Task: estimate the ωB97M-V/SMD//B3LYP-D4 result for the second transition state in the aqueous cleavage of the Si-O bond of Si(OH)3-OSi(OH)2F (a cluster model of SiO2) by water (helped by H3PO4) (3 further explicit waters, etchant at 1 mol/L, associative path; at this point: Si-O breaks and 2 H transfers).
Answer: Wiberg bond index of the Si–O bond to the leaving group 0.38, IAO charge on the central Si atom 1.88 e and IAO-derived partial atomic charge on the O being displaced -0.94 e

Task: estimate the HSE06 ΔSCF result for a Zn atom (bonded to 4 O at 1.91 to 2.15 Å; 2.1 Å from the defect's centre; 0.1 Å into the amorphous Al2O3 from the interface) at an O vacancy (charge +2; 1.0 Å into the amorphous InGaZn4O7 from the interface) in a stack of amorphous Al₂O₃/amorphous InGaZn₄O₇ heterostructure (remark: atoms' shifts narrowly missed their lab check; one small model of the interface; includes a wider rearrangement of the stack).
Answer: Zn 2p core-level shift relative to the same atom in the defect-free structure 1.09 eV

Task: estimate the r²SCAN result for wurtzite GaN with Be on 12.5% of the cation sites and Si on 12.5% of the cation sites (stress-free, one quasi-random Ga36Be6Si6N48 cell, uniform polarization reversal through the layered hexagonal structure) (remark: not checked against measurements).
Answer: transition-state energy for polarization switching, relative to the initial polar state 471.5 meV per formula unit, energy of the switched state relative to the initial state, with the dopant sites unchanged 1.0 meV per formula unit and spontaneous polarization Ps (half the switched charge along c) 139.3 μC/cm²

Q: What does optB88-vdW//rev-vdW-DF2 give for the reaction Ti(N(CH3)2)2Cl2* → Ti(CH3NCH2)(N(CH3)2)Cl2* + H* on Si-terminated C54-TiSi2(111) precovered with 8.8 Cl per nm² (1.36 nm² cell) (remark: the same calculation in rev-vdW-DF2 missed its lab check on clean surfaces' barriers; the barrier may be too high, as the path starts above the reactants' lowest state; the surface itself rearranges; counts from the reactant's rearranged layer; the top may be too high, as its layer is in a higher form than the reactant's; the search may have missed a lower arrangement of the layer; may include a further rebuilding of the surface; it binds differently on the clean surface)?
A: The ETS(covered) − ETS(clean), both relative to the gas phase is 1.18 eV.

Q: What does ωB97M-V//ωB97X-D3(BJ) give for the gas-phase abstraction pathway from Al(C₂H₅)₃ + NH₂ to Al(C₂H₄)(C₂H₅)₂ + NH₃?
A: The ΔH_rxn at 298 K is -87.4 kJ mol⁻¹, the Gibbs free energy of reaction at 100 °C and 1 bar is -85.2 kJ mol⁻¹, the Gibbs free energy of reaction at 200 °C and 1 bar is -85.4 kJ mol⁻¹, the Gibbs free energy of reaction at 300 °C and 1 bar is -85.8 kJ mol⁻¹ and the Gibbs free energy of reaction at 400 °C and 1 bar is -86.2 kJ mol⁻¹.

Q: What does r2SCAN on r2SCAN+rVV10 geometries give for the 2H polytype of MoTe₂ (P63/mmc) with vanadium replacing 12.5% of the molybdenum (1.6×10²¹ dopant atoms per cm³) (bulk layered crystal, periodic array of neutral dopants, at the undoped r2SCAN+rVV10 lattice, no spin-orbit coupling) (remark: not checked against measurements; the band is ill-defined at some k-points; the mass is rough, as the band is strongly mixed)?
A: The zone-folding-corrected Fermi velocity ratio vF(doped)/vF(undoped band) is 0.92.

Task: estimate the HSE06 ΔSCF on r2SCAN+rVV10 geometries result for a C atom (in C7H11NZr; bonded to 3 H and N; one of 2 alike) of the adsorbed product of the step O-H* + O-Zr(C5H5)(NMe2)2* → (O)2Zr(C5H5)(NMe2)* + HNMe2 (earlier: ZrCp(NMe2)3 binds at O-H and loses NMe2 as HNMe2) on HfO₂(1̄11) (monoclinic, hydroxylated, 2.3 terminal OH nm⁻² + 2.3 bridging OH nm⁻²) (coverage 0.76 per nm²) (remark: not checked against measurements; the product may have lower forms).
Answer: C 1s binding energy shift with respect to C bound to 3 H and one N in gas-phase CpZr(NMe2)3 -0.43 eV

Q: What does GGA-PBEsol give for S diffusion along the Σ11 (332)[1-10] symmetric tilt grain boundary in fcc Cu (remark: the same calculation in r2SCAN missed its lab check)?
A: The solute segregation energy from the preferred site in bulk copper (negative for binding) is -0.63 eV.